Calculated properties

According to HSE06-D3(BJ)//r2SCAN+rVV10, the etch step (*Ge)SiH3 + HF(g) + H2O(g) → *GeH + H2O(g) + SiH3F(g) (HF breaking the last Si-Ge back bond, with H2O as the proton's relay) on H-terminated Ge(111) (one H per surface Ge atom) (periodic slab with a lateral area of 1.25 nm²) (remark: its k-points omit Γ, so the gap may be too wide) has a calculated thin-slab bandgap (before the etch step, surface states included) of 1.82 eV, an E_HOMO (slab, before reaction, vs. vacuum) of -4.87 eV, a pre-reaction lowest unoccupied energy level of the slab with respect to vacuum of -3.05 eV, a calculated gap between the highest occupied and lowest unoccupied levels of the thin slab, surface states included, after the step and loss of any gaseous product of 1.82 eV, a highest occupied energy level of the slab relative to vacuum after the reaction step and removal of any gaseous product of -4.87 eV and a position of the slab's lowest empty electronic level after the step and loss of any gaseous product (vacuum level set to zero) of -3.05 eV. According to RPBE on r2SCAN geometries, the Al recoil in Al2O3 (corundum structure, PKA coordinated by 6 O, 190-atom supercell, T = 0 K, recoil direction about 3° from [000-1] and 61° from the direction to a bonded neighbor, impact parameter 0.2 Å with the Al atom 3.8 Å ahead, single trajectory at a PKA energy of 15.7 eV) (remark: not checked against measurements) has a trajectory's peak potential energy above that of the defect-free crystal of 11.08 eV. At the r2SCAN+rVV10//rev-vdW-DF2 level, Si3H8 adsorbed on Br-precovered (7.9 nm⁻²) Si-terminated TaSi2(10-12) (simulation cell of 1.53 nm² in the surface plane) (remark: the same calculation in rev-vdW-DF2 missed its lab check on clean surfaces; the surface itself rearranges; an adsorbed state may be short-lived; it may split as it lands; the layer has a lower arrangement that the search missed; may include a further rebuilding of the surface) shows a binding energy to the surface (negative if bound) of -0.40 eV. According to transition-state theory on rev-vdW-DF2//r2SCAN+rVV10, the reaction OH* → O* + H* (ligand's decomposition on a metal; following H2O → OH* + H) on bare W(110) (1.13 nm² cell) (remark: not checked against measurements) has a log10 of the rate constant in s⁻¹ at 100 °C of 7.8, a log10 of the rate constant in s⁻¹ at 200 °C of 9.0, a log10 of the rate constant in s⁻¹ at 300 °C of 9.7 and a log10 of the rate constant in s⁻¹ at 400 °C of 10.3. At the RPBE//rev-vdW-DF2 level, the elementary step SiH3CH3* → SiH2CH3* + H* on the Si termination of NbSi2(10-12) at 16.9 nm⁻² Nb precoverage (simulation cell of 1.53 nm² in the surface plane) (remark: the surface itself rearranges; the layer rearranges into a lower form than its reference; an adsorbed state may be short-lived; the layer is metastable; no saddle, as the path falls straight to the products) shows an E_max(proposed path) − E(separately adsorbed products) of 0.86 eV. According to PBEsol, a (111)-oriented SrZrO3/BaZrO3 perovskite superlattice (single P-1 domain at 0 K, 2 then 2 cation planes repeated, cell clamped at its stress-free dimensions, pseudocubic axes c ≥ b ≥ a) (remark: not checked against measurements; its symmetry isn't settled) has a mean static dielectric constant ε0 of 48.7, a static dielectric constant perpendicular to the layers of 67.3, a static dielectric constant along a of 46.3, a static relative permittivity along the b axis of 50.6 and a static dielectric constant along c of 49.2. According to r2SCAN on r2SCAN+rVV10 geometries, intact adsorbed HNMe2 on bare β-Si3N4(10-10) (coverage 0.76 per nm²) (remark: a bond of the surface opens) has a ΔE_vac relative to the adsorbate-free surface of -1.47 eV. At the PBEsol ΔSCF on r2SCAN+rVV10 geometries level, an O atom (bonded to H and C, and to Hf of the surface) of intact adsorbed tBuOH on non-crystalline HfO2 carrying 6.7 OH per nm² of surface (0.84 nm⁻² coverage) (remark: not checked against measurements; one small patch, and a learned potential made the glass) shows a core-level O 1s binding-energy shift (relative to O bonded to H and C in gaseous tBuOH) of -0.42 eV. According to r2SCAN+rVV10, a Cd atom occupying an As lattice site (Cd_As) in α-As2Te3 (space group C2/m) (4i site, CN = 6 (Te), mean d = 2.87 Å) has a QTAIM charge of the Cd atom with the defect in the -1 charge state of 0.62 e. According to r2SCAN+rVV10, a free-standing α-PbO2-type (Pbcn) TiO2(100) slab with 6 cation layers (1 adsorbed H2O per face per 27 Å² surface unit cell, indices based on a 4.5 × 5.5 × 4.9 Å unit cell) (remark: this method missed its lab check) has a surface energy (mean of both faces, relative to the crystal and free H2O at 0 K) of 0.74 J/m2 and a reaction energy per H2O taken up by the bare film (negative if exothermic) of -1.646 eV. At the G0W0@ωB97X-D3(BJ)//ωB97X-D3(BJ) level, gaseous WCp2H2 (name: bis(cyclopentadienyl)dihydridotungsten) (remark: not checked against measurements) shows a vertical ionization energy from occupied level 7 (counted from the HOMO, degenerate levels as one) of 12.5 eV, a vertical ionization energy from occupied level 8 (counted from the HOMO, degenerate levels as one) of 13.2 eV, a vertical ionization energy from occupied level 9 (counted from the HOMO, degenerate levels as one) of 14.0 eV, a vertical ionization energy from occupied level 10 (counted from the HOMO, degenerate levels as one) of 14.3 eV, a vertical ionization energy from occupied level 11 (counted from the HOMO, degenerate levels as one) of 17.6 eV and a vertical ionization energy from occupied level 12 (counted from the HOMO, degenerate levels as one) of 18.1 eV. At the r2SCAN level, an In atom (bonded to 5 O; 2.87 Å from the defect) at interstitial H (charge +1; as a hydroxyl; nearest metals In at 2.8 Å, Zn at 2.8 Å, In at 2.9 Å, Ga at 3.4 Å and In at 3.7 Å) in amorphous indium gallium zinc oxide with an atomic ratio of In:Ga:Zn = 10:1:1 (remark: such values missed their lab check, which had only other elements; a learned potential made the glass; includes a lasting rearrangement of the glass) shows a ¹¹⁵In NQCC (C_Q) of -270 MHz and an electric field gradient asymmetry parameter of 0.32. According to PBEsol, Mo substituting for Ir at the Σ3 (111)[1-10] symmetric tilt grain boundary in IrAl with the CsCl structure (solute coverage of one atom per 0.62 nm²) (remark: not checked against measurements) has a minimum segregation energy over all sites, relative to a substitutional site in bulk IrAl (negative if bound) of 1.00 eV. At the HSE06 ΔSCF on r2SCAN+rVV10 geometries level, a Cl atom (in Cl3Mo; bonded to Mo; accepting an H bond from O; one of 3 alike) of the adsorbed product of the step O-H* + O-MoCl4* → (O)2MoCl3* + HCl (earlier: MoCl5 binds at O-H and loses Cl as HCl) on non-crystalline SiO2 carrying 4.1 OH per nm² of surface (0.69 nm⁻² coverage) (remark: not checked against measurements; one small patch, and a learned potential made the glass; the surface is metastable, as it has a lower form; the product may have lower forms) shows a ΔBE(Cl 2p3/2) vs. Cl bonded to H in HCl(g) of -2.43 eV. At the ωB97M-V/C-PCM//B3LYP-D4 level, the aqueous oxidation of the Si-H bond of Si(OH)3-H by H2SO5 (3 further explicit waters, etchant at 1 mol/L, its parts already together, multistep oxidation) (remark: this method missed its lab check) shows a ΔG(separated reactants → reactant complex) at 25 °C of 15.1 kJ mol⁻¹, a Gibbs free energy of the first transition state (Si-O bond formation and 2 H transfers) relative to the separated reactants at 25 °C of 49.4 kJ mol⁻¹, a ΔG(INT) vs. separated reactants (adduct, 25 °C) of 50.9 kJ mol⁻¹, a second-transition-state Gibbs free energy relative to the reactant asymptote, H-O forms, Si-H breaks, O-O breaks and 2 H transfers, 25 °C of 100.6 kJ mol⁻¹ and a Gibbs free energy of the product complex relative to the separated reactants at 25 °C of -442.5 kJ mol⁻¹. At the DD-PBE0 on HSE06 geometries level, a Be–P defect pair (Be_Si–P_Si) in 4H-SiC (4H polytype, charge 0, spin 1/2, on the hexagonal site of Si and the quasi-cubic site of Si, about C1 symmetry, nucleus: Si with 4 C at 1.86 to 1.90 Å, 1.86 Å from the atom with the most spin, the 3rd highest in isotropic coupling's size of 3 such) (remark: the isotropic part lacks core polarization) shows an isotropic part of the ²⁹Si hyperfine tensor of 22.5 MHz and an anisotropic HF interaction constant b for ²⁹Si (defined by A∥ = a + 2b) of 0.37 MHz.